Simulation summary

We ran optB88-vdW//rev-vdW-DF2 on Si2H6 adsorbed on Ru/Si-terminated CsCl-type RuSi(110) precovered with 7.2 Cl per nm² (0.97 nm² cell) (remark: the same calculation in rev-vdW-DF2 missed its lab check on clean surfaces; the surface itself rearranges; the layer rearranges into a higher form than its reference, and a lower one may exist) and found that its adsorption energy, with more negative values meaning stronger binding is -1.69 eV.
We ran HSE06 on r2SCAN+rVV10 geometries on wurtzite ZnO with Se on 8.33% of the anion sites (stress-free, Zn48O44Se4 cell, uniform polarization reversal through the layered hexagonal structure) (remark: not checked against measurements) and found that its activation barrier for ferroelectric switching is 190.7 meV per formula unit.
When a Zn atom (bonded to 3 O; to 4 O without the defect; 2.27 Å from the defect) at an O vacancy (charge +2; the missing O was bonded to 1 Ga and 3 Zn; nearest metals Zn at 2.2 Å, Zn at 2.3 Å, Zn at 2.3 Å, Ga at 2.7 Å and Zn at 3.2 Å) in amorphous In-Ga-Zn-O (In:Ga:Zn = 1:1:2) is calculated with r²SCAN (remark: not checked against measurements; a learned potential made the glass; without the cell's charged background, about 0.2 eV higher per unit of positive charge; with the core hole its sign may differ), the initial-state ΔBE(Zn 1s) vs. the Zn mean in the defect-free film is 1.06 eV and the Zn 1s BE shift (initial state only, same atom, defective minus pristine) is 0.96 eV.
We ran rev-vdW-DF2 on interstitial fluorine (F) at the coincident interface between bilayer graphene and NiAl(110) (1.04 nm² per solute atom, 9:20 coincidence of surface unit cells, 30° in-plane rotation, strain in graphene of 0.8% and -1.2%) (remark: not checked against measurements; an idealized interface, with no sites tried inside the graphene) and found that its most negative segregation energy from an interstitial site in bulk NiAl (negative if segregation is favoured) is -3.25 eV.
We ran HISS on a vacant hafnium site in HfZrO4 (HZO) in Pc, No. 7 (μ_tot(q = -1) = 1 μB, μ_tot(q = -2) = 0 μB) (remark: such values missed their lab check) and found that its 0 K emission peak width (FWHM) for capture of a CBM electron by the -1 charge state is 0.65 eV.
We ran r2SCAN+rVV10//rev-vdW-DF2 on the decomposition step of surface-bound cyclic CH2CH2CH2CH2CH2CH2 to cyclic CH2CH2CH2CH2CH2CH plus adsorbed H on Ir(100) (remark: not checked against measurements) and found that its surface reaction energy ΔE, each adsorbate in its own cell is -0.49 eV.
When a surface N atom (bonded to 2 Si, and to C of the adsorbate; 0.2 Å below the adsorbate-free surface's top heavy atom) beside intact adsorbed HCOOH on beta-Si3N4 (0001) (clean surface) (adsorbed at a surface density of 0.67 × 10¹⁴ per cm²) is calculated with HSE06 ΔSCF on r2SCAN+rVV10 geometries (remark: its lab check passed, but had no case like this; the surface is metastable, as it has a lower form; at best metastable, as a reacted form is lower), the N 1s binding energy (referenced to the vacuum level of the adsorbate-free surface, calibrated to one measured line) is 403.99 eV and the N 1s binding energy shift relative to the substrate peak is 1.33 eV.
We ran PBE0-D3(BJ)//ωB97X-D3(BJ) on the product complex in the WOF3 + SiCl3F abstraction channel of the gas-phase WOF4 + SiCl3 reaction (calculated as a doublet) (remark: not checked against measurements; strong spin-orbit coupling is left out) and found that its H − H(separated reactants) at 298 K is -119.5 kJ mol⁻¹.
When an O atom (bonded to 2 In and 1 Ga; 3.39 Å from the defect) at interstitial H (charge -1; as a hydroxyl; nearest metals Ga at 2.4 Å, Ga at 2.5 Å, Ga at 2.6 Å, Ga at 2.6 Å and In at 2.8 Å) in amorphous In-Ga mixed oxide with a molar In-to-Ga ratio of 1:2 is calculated with r²SCAN (remark: not checked against measurements; a learned potential made the glass; metals trap two of the electrons, and in HSE06 such forms are almost never as stable as charge +1; includes a lasting rearrangement of the glass; without the cell's charged background, about 0.2 eV higher per unit of positive charge; with the core hole its sign may differ), the initial-state ΔBE(O 1s) vs. the O mean in the defect-free film is -0.56 eV and the O 1s BE shift (initial state only, same atom, defective minus pristine) is -0.10 eV.
We ran rev-vdW-DF2 on the reaction 6 AlH3(N(CH3)3)(g) + RuO4(g) → RuAl6(s) + 6 N(CH3)3(g) + 5 H2(g) + 4 H2O(g) (remark: this method missed its lab check, putting depositions too far uphill) and found that its electronic energy change of the reaction, ΔE is -8.51 eV, its Gibbs free energy change at 200 °C for gaseous reactants and products each at 1 bar is -12.95 eV, its Gibbs free energy change at 300 °C for gaseous reactants and products each at 1 bar is -13.94 eV and its Gibbs free energy change at 400 °C for gaseous reactants and products each at 1 bar is -14.94 eV.
When an In atom (bonded to 6 O; 3.60 Å from the defect) at an O vacancy (charge 0; the missing O was bonded to 3 In and 1 Ga; nearest metals In at 1.7 Å, In at 2.0 Å, Ga at 2.4 Å, In at 2.7 Å and In at 3.6 Å) in amorphous In-Ga mixed oxide with a molar In-to-Ga ratio of 3:1 is calculated with r²SCAN (remark: such values missed their lab check, which had only other elements; a learned potential made the glass), the nuclear quadrupole interaction constant C_Q(¹¹⁵In) is 191 MHz and the quadrupolar asymmetry is 0.69.
When gaseous MoO2FCl (name: chlorofluorodioxomolybdenum) is calculated with binary-encounter-Bethe (BEB) theory on G0W0 levels//ωB97X-D3(BJ) (remark: not checked against measurements), the total EI cross section (15 eV) is 0.598 Å², the total EI cross section (20 eV) is 2.80 Å², the total EI cross section (30 eV) is 6.26 Å², the total EI cross section (50 eV) is 9.60 Å², the total EI cross section (70 eV) is 10.8 Å² and the total EI cross section (100 eV) is 11.0 Å².
We ran PBEsol ΔSCF on r2SCAN+rVV10 geometries on an F atom (in F5Mo; bonded to Mo; F-Mo 1.88 Å; one of 4 alike) of reacted MoF6 (split into F5Mo (on O) and F (on Hf)) on aminated (001)-oriented monoclinic HfO2 with surface densities of 3.8 nm⁻² for bridging NH2 and 3.8 nm⁻² for bridging OH (adsorbed at a surface density of 0.95 × 10¹⁴ per cm²) (remark: its lab check passed, but had no case like this; the surface is metastable, as it has a lower form; other products may be lower) and found that its F 1s binding energy (referenced to the vacuum level of the adsorbate-free surface, calibrated to one measured line) is 689.34 eV.
We ran transition-state theory with Eckart tunneling on ωB97M-V//ωB97X-D3(BJ) on the abstraction Nb(CH3O)5(g) + NH2(g) → Nb(CH3O)4(HCHO)(g) + NH3(g) (remark: not checked against measurements; overstated, as the saddle lies below the reactants) and found that its high-pressure-limit log₁₀(reaction efficiency per collision) at 100 °C is -3.0, its high-pressure-limit log₁₀(reaction efficiency per collision) at 200 °C is -3.4, its high-pressure-limit log₁₀(reaction efficiency per collision) at 300 °C is -3.6 and its high-pressure-limit log₁₀(reaction efficiency per collision) at 400 °C is -3.8.
We ran r²SCAN on an O atom (bonded to 1 Ga and 2 Zn; 3.63 Å from the defect) at interstitial H (charge +1; as a hydroxyl; nearest metals Ga at 2.2 Å, Zn at 2.3 Å, Zn at 2.3 Å, Zn at 2.7 Å and Zn at 2.8 Å) in amorphous In-Ga-Zn oxide (In:Ga:Zn = 1:3:6) (remark: not checked against measurements; a learned potential made the glass; includes a lasting rearrangement of the glass; without the cell's charged background, about 0.2 eV higher per unit of positive charge; with the core hole its sign may differ) and found that its initial-state ΔBE(O 1s) vs. the O mean in the defect-free film is 0.29 eV and its O 1s BE shift (initial state only, same atom, defective minus pristine) is 0.16 eV.
We ran r2SCAN on HSE06 geometries on Al on B's site next to C on B's site in h-BN in P63/mmc (at the measured lattice, charge 0, spin 1/2, about C1 symmetry, nucleus: B with 3 N at 1.42 to 1.48 Å, 2.49 Å from the atom with the most spin) (remark: in a test radical the isotropic part was over 25% off the all-electron value) and found that its ¹¹B Fermi contact term A_iso is 9.65 MHz and its axial part b of the boron-11 hyperfine tensor (where A∥ = a + 2b) is 3.61 MHz.
We ran GGA-PBEsol on Ta5 cluster adsorbed on clean TaC(100) (putative global minimum, unreacted with the surface) (remark: the same calculation in r2SCAN+rVV10 missed its lab check; the intact adatom is only metastable) and found that its Eb/n relative to isolated adatoms (positive = attractive) is 1.79 eV and its adatom detachment energy (one atom, final state an isolated adatom) is 1.40 eV.
When the cleavage of the Ti–O bond by H3PO4 in water for the TiF3-OTi(OH)3 cluster model of TiO2 (with 3 extra explicit water molecules and 1 M etchant, route where the new group first attaches to the metal) is calculated with PBE0-D3(BJ)/SMD//B3LYP-D4 (remark: this method missed its lab check; the change with temperature is unreliable; the metal has fewer neighbors than in many solids, so may react far more easily than its film; the metal may hold too few waters; ωB97M-V's barriers on metals are below measured ones; forms with a further bridge, which can be much lower, were left out), the log10 of the reaction rate per bond in 1/s from the Eyring equation at 80 °C with 1 M etchant is 5.8 and the log10 of the reaction rate per bond in 1/s from the Eyring equation at 160 °C with 1 M etchant is 7.0.
We ran r2SCAN + one-dimensional multiphonon theory with HSE06 coupling on a substitutional iron impurity at the titanium site in anatase titania (μ_tot(q = -1) = 5 μB, μ_tot(q = -2) = 4 μB) (remark: one charge would lose its carrier to a band; depends on the cell's size; such values missed their lab check badly, and real capture can be far faster) and found that its direct nonradiative multiphonon electron capture cross section at room temperature, initial charge state -1 is 1.4e-18 cm².
When Cl adsorbed on clean Co(0001), coverage 1.6 nm⁻² (cell area 0.63 nm²) is calculated with r2SCAN+rVV10 (remark: from a provisional projection), the ICOHP_avg,before of retained Co–Co back bonds for surface Co that ends up bonded to 1 added Cl is -1.26 eV and the mean ICOHP of the intact Co–Co back bonds after modification, for surface Co bonded to 1 added Cl is -1.16 eV.
When a complex of a substitutional lanthanum impurity at the zirconium site and a substitutional nitrogen impurity at the oxygen site in monoclinic zirconium oxide in P21/c, No. 14 (charge +1, spin 1/2, on the O site with 3 Zr at a mean 2.09 Å, about C1 symmetry, nucleus: N with 1 O at 1.38 Å, 2 Zr at 2.18 to 2.31 Å and 1 La at 2.94 Å, part of the defect and with the most spin) is calculated with r2SCAN on HSE06 geometries (remark: in a test radical the isotropic part was over 25% off the all-electron value), the isotropic ¹⁴N hfcc is 55.7 MHz and the nitrogen-14 anisotropic hyperfine parameter (A∥ − a)/2 is 39.8 MHz.
When perovskite CaTiO3 with 1 Zn substituting for Ti and 1 O vacancy per 8 formula units (most favorable arrangement found, cell and ions relaxed, space group P1, referred to pseudo-cubic axes a ≤ b ≤ c) is calculated with GGA-PBEsol (remark: not checked against measurements; includes local shifts around the defects), the mean Ti polar displacement ⟨ua⟩ is 0.005 Å, the mean polar off-centring of titanium along the b axis is 0.008 Å and the mean polar displacement Δ_Ti along c is 0.049 Å.
When ruthenium in an interstitial position in AlN (aluminum nitride) (q = +2, without phonon-carrier scattering, orientational average) is calculated with HSE06 (partly with r2SCAN force constants) + T-matrix and Boltzmann transport (remark: the same calculation in r2SCAN missed its lab check on dopants that give free carriers; the defect's scattering is probably a little low), the phonon thermal conductivity at room temperature and a defect density of 1 × 10¹⁷ cm⁻³ is 339 W/(m K), the κL at room temperature with 1 × 10¹⁸ defects/cm³ is 330 W/(m K), the lattice thermal conductivity at room temperature for a defect concentration of 1 × 10¹⁹ cm⁻³ is 264 W/(m K), the 300 K lattice thermal conductivity at a defect density of 1E20 cm-3 is 117 W/(m K) and the lattice thermal conductivity at room temperature for a defect concentration of 1 × 10²¹ cm⁻³ is 33.9 W/(m K).
We ran r2SCAN+rVV10 on Sn(NMe2)4 adsorbed on θ-TaN(0001), with a full layer of NH in the places of the next N (coverage 1.12 per nm², intact) (remark: an idealized termination) and found that its adsorption-induced deformation energy of the surface is 0.04 eV, its adsorbate distortion energy is 0.18 eV, its adsorbate-surface interaction energy E_int at the adsorbed geometry is -1.07 eV and its nonlocal dispersion contribution to the adsorption energy is -0.84 eV.
When (dimethylamino)silane (DMAS) adsorbed on the bare IrO2(110) surface (adsorbed without dissociation, 0.83/nm²) is calculated with r2SCAN+rVV10 (remark: partly dissociated, with a bond stretched by over 18%; the thin slab distorts; at best metastable, as a reacted form is lower in r2SCAN+rVV10), the adsorption-induced deformation energy of the surface is 0.74 eV, the adsorbate distortion energy is 1.59 eV, the adsorbate-surface interaction energy E_int at the adsorbed geometry is -5.70 eV and the nonlocal dispersion contribution to the adsorption energy is -0.61 eV.
When one Cl atom on free-standing monolayer h-BN with a single B vacancy whose 3 rim atoms are replaced by O (at the transition state for passing through) is calculated with rev-vdW-DF2 on r2SCAN+rVV10 geometries (remark: bonds of the sheet break open), the net magnetic moment is 1 μ_B.
We ran optB88-vdW//rev-vdW-DF2 on the reaction Rh(acac)(cod)* → Rh(CH3C(O)CHC(CH2)O)(cod)* + H* on Rh(100) (acac: acetylacetonate, cod: 1,5-cyclooctadiene) (remark: this method puts whole depositions too far uphill; a bond is so stretched that an adsorbate may be little more than its pieces) and found that its surface reaction energy ΔE, each adsorbate in its own cell is -0.28 eV.
We ran harmonic transition-state theory on RPBE//rev-vdW-DF2 on the reaction Si3H8* → SiH3SiH2SiH2* + H* on Si-terminated IrSi(011) (axes b < a < c) precovered with 8.9 Cl per nm² (1.57 nm² cell) (remark: the saddle has no imaginary mode on a rigid slab; any barrier to entering the layer is left out; DFT didn't follow the whole path) and found that its log10 of the unblocked reaction probability per gas-surface encounter at 300 °C (no blocking by the layer) is -18.3.
When the band of the O-H stretch of hydrogen-bonded OH bonded to Ga and Hf (one mode per cell) at the reacting site after the step O-HfCl3* + H2O → O-HfCl2(OH)* + HCl (earlier: HfCl4 binds at O-H and loses Cl as HCl) on a-InGaZnO4 surface at a coverage of 6.9 OH/nm² (simulation cell of 1.2 nm²) is calculated with GGA-PBEsol (remark: not checked against measurements; one small patch, and a learned potential made the glass; other bonds also changed, which the equation doesn't show; the product may have lower forms), the per-cell infrared absorption intensity for light polarized normal to the surface is 7.8 km/mol.
We ran r²SCAN on an O atom (bonded to 3 Ga; 3.23 Å from the defect) at an O vacancy (charge 0; the missing O was bonded to 2 Ga and 1 Zn; nearest metals Zn at 1.6 Å, Ga at 1.7 Å, Ga at 2.3 Å, Ga at 2.8 Å and Zn at 3.7 Å) in amorphous In-Ga-Zn oxide (In:Ga:Zn = 1:2:1) (remark: not checked against measurements; a learned potential made the glass; with the core hole its sign may differ) and found that its initial-state ΔBE(O 1s) vs. the O mean in the defect-free film is -0.12 eV and its O 1s BE shift (initial state only, same atom, defective minus pristine) is 0.02 eV.
We ran a mean-field microkinetic model on r2SCAN+rVV10//rev-vdW-DF2 (worse than guessing on published processes) on thermal ALD of HfSi on HfSi(210) with Si termination (lattice axes b < c < a), HfI4 then SiHCl3 then H2 (doses: 10 Pa for 2 s then 100 Pa for 10 s then 100 Pa for 10 s, with 5 s purges) (remark: this model missed its lab check; some by-products' volatility is assumed; no growth of HfSi; that may be false, as this functional puts deposition too far uphill; not yet steady) and found that its net growth per cycle (GPC) of Hf at 200 °C is 0.00 atoms/nm² and its net growth per cycle (GPC) of Si at 200 °C is 0.00 atoms/nm².
We ran TASK on O_i near the o-Hf0.5Zr0.5O2(100)/a-SiO2 interface (d = 1.3 Å into a-SiO2 (interface 1), coordination 1 O + 1 Si for charge 0 and 1 Hf + 1 Si for charge -2) (remark: one site in one model; the same calculation in HSE06 missed its lab check) and found that its U_eff = E(q+1) + E(q−1) − 2E(q) at q = -1 is -1.13 eV.